Computed values

compound & space group & case & functional & result \\
\hline
ZnSiPAs & Cc & - & DFT-PBEsol & cell volume per atom 20.0 A^3/atom \\
Mg$_2$SiSe$_4$ & Fd-3m, #227 & - & PET-OMat-S (machine-learned potential) & wavenumber of the lowest-lying optical phonon at the Brillouin zone centre (negative if imaginary) 70.27 cm^-1 \\
Ca3Sc2ZrO9 & P-3m1 & - & vdW-DF-cx & calculated electronic band gap 0.00 eV \\
GeH3Cl & Cmc21 & +2% biaxial strain in the (001) plane, other dimensions held & r2SCAN+D3(BJ) & strain energy 0.616 meV atom⁻¹; mean biaxial stress (tension positive) 0.293 GPa \\